- Si-N bond-breaking reaction in wet etching of silicon nitride by aqueous F⁻ (cluster model Si(NH₂)₂F-NH₂), 3 further explicit waters, etchant at 1 mol/L, associative path: r2SCAN-D4/SMD//B3LYP-D4 (remark: this method missed its lab check) Gibbs free energy of TS3 (Si-F bond formation) relative to the separated reactants at 25 °C 65.9 kJ mol⁻¹, Gibbs free energy change from the separated reactants to the fourth intermediate (an adduct) at 25 °C 23.8 kJ mol⁻¹, ΔG(TS4) vs. separated reactants (Si–N cleavage, 25 °C) 30.7 kJ mol⁻¹, ΔG(separated reactants → product complex) at 25 °C -35.0 kJ mol⁻¹
- Ca-substituted m-phase Hf₀.₅Zr₀.₅O₂ (P21/c) with a Ca cation fraction of 6.25% and a compensating O-vacancy fraction of 3.12%, stress-free, one quasi-random Hf15Zr15Ca2O62 cell: r2SCAN+rVV10 effective CN of Ca 5.8, mean bond distance of Ca to its bonded neighbours 2.277 Å, effective CN of Hf 6.6, mean bond distance of Hf to its bonded neighbours 2.122 Å, effective CN of Zr 6.5, mean bond distance of Zr to its bonded neighbours 2.134 Å
- a-HfO₂-coated a-In₃GaZn₂O₈, O atom (bonded to 3 Hf at 2.08 to 2.17 Å; 0.8 Å into the amorphous HfO2 from the interface) in a stack: hybrid DFT (HSE06) (remark: one small model of the interface) O IAO charge (ground state) -0.78 e
- alpha-quartz SiO2 in P3221, N on O's site next to N on O's site, charge +1, spin 1/2, about C1 symmetry, nucleus: O with 2 Si at 1.59 to 1.64 Å, 3.59 Å from the atom with the most spin: r2SCAN on HSE06 geometries (remark: in a test radical the isotropic part was over 25% off the all-electron value) ¹⁷O Fermi contact term -15.5 MHz, ¹⁷O axial hyperfine parameter b with A∥ = a + 2b -2.34 MHz
- hydroxylated m-HfO₂(1̄11) slab with 2.3 singly coordinated and 2.3 bridge-bonded OH groups per nm² of surface, O atom (in C5HF6O2; bonded to C, and to Hf of the surface; one of 2 alike) of reacted hexafluoroacetylacetone (enol) (split into C5HF6O2 (on Hf) and H (on O)), coverage 0.76 per nm²: r2SCAN ΔSCF on r2SCAN+rVV10 geometries (remark: its lab check passed, but had no case like this; other products may be lower) O 1s core-level binding energy (CLBE, from the surface's pre-adsorption vacuum level, aligned to one measured peak) 537.23 eV, O 1s binding energy shift relative to the substrate peak 2.02 eV, initial-state contribution to the O 1s core-level shift relative to the substrate peak 1.32 eV, final-state (screening) contribution to the O 1s binding energy shift from the substrate line 0.70 eV
- copper in Fm3̄m, O at a vacancy trap site, O next to 4 Cu: r2SCAN+rVV10 on rescaled r2SCAN geometries (remark: not checked against measurements) binding energy of interstitial oxygen to the vacancy excluding ZPE (positive for attraction) 0.99 eV, zero-point-corrected vacancy binding energy E_bind of interstitial O (ZPE from r2SCAN, positive when binding is favorable) 1.02 eV
- Si₄O₅N₂ glass, reaction Si-N + H2O → Si-OH + H-N of one molecule with one Si-N bond, mean over 3 typical bonds: r2SCAN+rVV10 (remark: barely checked against measurements; a learned potential made the glass; probably about 0.2 eV too low, to judge by coupled cluster on molecules; at some sites the attacked bond doesn't fully break; at some sites a higher saddle may lie on the way; at some sites it includes the molecule's move from another atom, where it may react more easily) activation energy relative to the molecule's lowest-energy state next to the bond 1.92 eV
- atomic H adsorbed on TiN(111), with a full layer of O in the places of the next N, and H on one O in three, coverage 1.08 per nm²: vdW-DF2 (remark: not checked against measurements; an idealized termination; at best metastable, as a reacted form is lower in r2SCAN+rVV10) adsorbate binding energy Eb (more negative = stronger binding) -1.79 eV, adsorption energy with respect to 1/2 H₂(g) 0.66 eV
- CHCC on Al-terminated θ-CuAl₂(001): RPBE//rev-vdW-DF2 (remark: the same calculation in rev-vdW-DF2 missed its lab check; the surface itself rearranges) reaction energy of formation from gaseous CH₄ and gaseous H₂ 5.15 eV
- an O vacancy with added S near the interface of amorphous Al2O3 on amorphous InGaZnO4, 0.4 Å into the amorphous Al2O3 from interface 2: hybrid DFT (HSE06) (remark: one site in one model; not checked against measurements) binding energy with respect to atomic S (positive = exothermic binding), q = 0 → 0 3.97 eV
- aqueous cleavage of the Ge-Si bond of Ge(OSiH3)2(SiH3)-SiH3 (a cluster model of SiGe under its native oxide) by HF, 3 further explicit waters, etchant at 1 mol/L, associative path: r2SCAN-D4/SMD//B3LYP-D4 (remark: this method missed its lab check; the change with temperature is unreliable; ωB97M-V's barriers for Ge and SiGe are far above those from measured etch rates) log10 of the pseudo-first-order Eyring rate constant per bond in s⁻¹ at 80 °C and 1 mol/L etchant -10.8
- BPSG with an atomic ratio B:P:Si = 3:2:14 (modeled as Si₂₈B₆P₄O₇₅), reaction P-O + NH3 → P-NH2 + H-O of one molecule with one P-O bond, at one 1.56 Å bond picked for a low transition state, with the attacked P bonded to 4 O, and the leaving O to 1 B and 1 P at an angle of 110° to the bond: r2SCAN on r2SCAN+rVV10 geometries (remark: barely checked against measurements; the glass is a bond-switching model; other bonds change too; probably about 0.2 eV too low, to judge by coupled cluster on molecules; the highest of 2 saddles; includes a lasting rearrangement of the glass) transition state energy ETS (referenced to the free gas and pristine glass) 1.20 eV
- Sb substituting for Si at the (114)[1-10] symmetric tilt grain boundary in C11b MoSi2, substituting on the most open Si site, one solute atom per 0.81 nm²: DFT (r2SCAN) (remark: not checked against measurements) E_seg vs. substitutional solute in bulk MoSi₂ (E_seg < 0: segregation favored) -0.97 eV
- β-Si3N4(0001) with 6.0 NH2 and 6.0 NH per nm², surface N atom (bonded to H and Si, and to Si of the adsorbate; donating an H bond to N; level with the adsorbate-free surface's top heavy atom) beside the adsorbed product of the step N-H* + N-SiH3* → (N)2SiH2* + H2 (earlier: SiH3(NiPr2) binds at N-H and loses NiPr2 as HNiPr2), coverage 0.67 per nm²: r2SCAN ΔSCF on r2SCAN+rVV10 geometries (remark: its lab check passed, but had no case like this; the product may have lower forms) N 1s core-level binding energy (CLBE, from the surface's pre-adsorption vacuum level, aligned to one measured peak) 401.15 eV, N 1s binding energy shift relative to the substrate peak 0.73 eV, initial-state contribution to the N 1s core-level shift relative to the substrate peak 0.20 eV, final-state (screening) contribution to the N 1s binding energy shift from the substrate line 0.53 eV
- self-trapped holes (a peroxide at charge +2) in amorphous InGaZnO4, on atoms within a few Å of an O site at the top of the valence band, originally bonded to Zn at 1.87 Å, Zn at 1.90 Å, In at 2.06 Å, Fermi level at the conduction band minimum, against the perfect film: hybrid DFT (HSE06) (remark: a learned potential made the glass; not checked against measurements, and a related check on crystals missed; a single hole may be bound too weakly; one site in one model; a lower form of another sort isn't counted) ΔEf (charge +1) 2.25 eV
- monocation [Al(C₆H₆O₇)(H₂O)₃]⁺ in water solution, octahedral, singlet, ligand bound by 1 alcohol OH and 2 carboxyl O, protonated at carboxyl O and coordinated alcohol O; ligand, in any protonation state: citrate: B3LYP-D4/C-PCM with 12 explicit outer waters average Al–O bond distance for coordinated carboxy groups 1.875 Å, mean bond length from Al to the ligand's alcohol OH 1.994 Å, average Al–Ow bond distance 1.886 Å, total number of HBs donated to the outer solvating waters 7, number of solute–outer water hydrogen bonds with the solute as acceptor 4
- gaseous SF5Cl, name: chloropentafluorosulfur: PBE0-D3(BJ)//ωB97X-D3(BJ) (remark: this method's mean absolute error is over its lab check's limit) adiabatic electron affinity EA_ad 2.69 eV
- gaseous Sn(NMe2)3(OH): PBE0-D3(BJ) shortest Sn–N bond distance between the central atom and a ligand 2.004 Å, maximum Sn-N distance between the central atom and its ligands 2.021 Å, distance from the central Sn to the ligand O atom 1.973 Å, partial charge on the central Sn from IAO population analysis 1.57 e, q_Bader(Sn), central atom 2.24 e
- HfO₂ (polar orthorhombic Pca2₁) doped with Al on 6.25% of the cation sublattice and charge-balanced by vacancies on 1.56% of O sites, (001) film at -3% biaxial strain, one quasi-random Hf30Al2O63 cell, uniform polarization reversal through the tetragonal structure: HSE06 on r2SCAN+rVV10 geometries (remark: not checked against measurements) energy barrier to polarisation reversal, ΔEb 82.9 meV per formula unit
- one Ru atom on free-standing monolayer h-BN with a four-atom hole (one N and its three neighbours) whose 6 rim atoms are replaced by O: r2SCAN+rVV10 (remark: this method missed its lab check) −ΔE_ads at the most stable site, relative to the free atom 0.74 eV, energy change on moving one Ru atom from the bulk to its most stable site 5.94 eV, energy at the most stable site relative to an adatom on the pristine sheet 0.15 eV
- gaseous BFBr2, name: dibromofluoroborane: binary-encounter-Bethe (BEB) theory on Hartree-Fock orbitals with an ωB97M-V threshold (remark: not checked against measurements) kiz (Maxwellian, Te = 2 eV) 1.8e-16 m³/s, kiz (Maxwellian, Te = 3 eV) 1.7e-15 m³/s, kiz (Maxwellian, Te = 5 eV) 1.2e-14 m³/s, kiz (Maxwellian, Te = 10 eV) 6.7e-14 m³/s
- Ag at the [001] Σ13 (510) symmetric tilt grain boundary in bcc Mo, substituting for Mo 3.0 Å from the boundary plane, one solute atom per 0.76 nm²: DFT (r2SCAN) (remark: this method missed its lab check) energy change on moving the solute from a substitutional site in bulk Mo to the segregation site -0.16 eV
- I-covered Al(111) at a coverage of 7.3 I atoms/nm², starting from the clean surface, removal of one surface atom as AlI2(g), 0.83 nm² cell: r2SCAN+rVV10 (remark: not checked against measurements; a rebuilt layer, which a real surface needn't reach; an upper bound) minimum removal energy over the sites sampled, any ligands coming from the surface 2.23 eV
- Si at the position of one Hf atom in amorphous HfO₂ between Ru(0001) electrodes, 3.0 Å from the electrode's outer plane at interface 1, at a site bonded to 5 O + 3 Ru, 10.5×10¹³ per cm²: hybrid DFT (HSE06) (remark: one site in one model; includes another atom's leaving its site; includes a wider rearrangement of the stack; run without spin; a hybrid's energy for a metal is a doubtful reference; not checked against measurements) E^f (electrode Fermi level, μ_Si from Si, μ_Hf from hcp Hf) 1.85 eV